hybrid DFT (HSE06) run on InAs, sodium interstitial (remark: a lower state may be missing; this method missed its lab check) finished: highest stable charge = 1 e, lowest stable charge = 0.00 e
r²SCAN+rVV10 run on hydroxylated monoclinic HfO2(-111), with 2.3 terminal OH and 2.3 bridging OH per nm², band of the O-H stretch of hydrogen-bonded OH bonded to two Hf (one mode per cell) at the reacting site after the step O-H* + SiMe3(NMe2) → O-SiMe3* + HNMe2, 1.3 nm² cell (remark: such values missed their lab check in r2SCAN+rVV10; the product may have lower forms) finished: harmonic wavenumber = 3254 cm-1, harmonic wavenumber with D in place of H = 2372 cm-1
B2GP-PLYP-D3(BJ)//ωB97X-D3(BJ) run on gas-phase ion-pair formation e⁻ + InCl2(NHtBu) → InCl2⁻ + NHtBu⁺ (rearranged) + e⁻ (remark: not checked against measurements) finished: thermochemical threshold energy at 0 K = 4.34 eV
r²SCAN + spin-orbit coupling run on La3Os (Pnma), r2SCAN structure, axes c < a < b finished: ballistic conductance per area (across the (111) plane) = 0.159 ×10¹⁵ S/m²
harmonic transition-state theory on optB88-vdW//rev-vdW-DF2 run on c-C5H5(a) → c-[CCHCHCHCH](a) + H(a) on Ru(0001) (remark: the same calculation in rev-vdW-DF2 missed its lab check on barriers) finished: log10 of the forward rate constant in s⁻¹ (200 °C) = 4.3, log10 of the forward rate constant in s⁻¹ (300 °C) = 5.9, log10 of the forward rate constant in s⁻¹ (400 °C) = 7.0, log10 of the backward rate constant in s⁻¹ (300 °C, per site at unit coverages) = 8.6
transition-state theory with Eckart tunneling on PBE0-D3(BJ)//ωB97X-D3(BJ) run on vapor-phase ligand metathesis of RuCl2(CO)3 with AlH3 giving RuHCl(CO)3 and AlH2Cl (remark: not checked against measurements; in ωB97M-V at 300 °C it's limited by collisions, so only an upper bound; overstated, as the saddle lies below the reactants; the pair may be trapped as a complex) finished: log10 of the rate constant in cm³ molecule⁻¹ s⁻¹ (100 °C, high-pressure limit) = -9.4, log10 of the rate constant in cm³ molecule⁻¹ s⁻¹ (200 °C, high-pressure limit) = -9.3, log10 of the rate constant in cm³ molecule⁻¹ s⁻¹ (300 °C, high-pressure limit) = -9.3, log10 of the rate constant in cm³ molecule⁻¹ s⁻¹ (400 °C, high-pressure limit) = -9.2
harmonic transition-state theory on optB88-vdW//rev-vdW-DF2 run on dissociation of adsorbed SiF2N(CH3)2 into SiFN(CH3)2* and F* on Si-terminated C54 TiSi2(111) (remark: the same calculation in rev-vdW-DF2 missed its lab check on barriers) finished: log10 of the forward rate constant in s⁻¹ (200 °C) = 4.9, log10 of the forward rate constant in s⁻¹ (300 °C) = 6.5, log10 of the forward rate constant in s⁻¹ (400 °C) = 7.6, log10 of the backward rate constant in s⁻¹ (300 °C, per site at unit coverages) = 13.1
PBEsol on rescaled r²SCAN geometries run on Ir (Fm-3m), Al_Ir-N_i pair, 108-site supercell, 3.24 Å apart, sharing 2 host neighbours, N beside 4 Ir (remark: not checked against measurements; the interaction reaches far, so further shells and periodic images may matter) finished: binding energy (positive if they attract) = 0.001 eV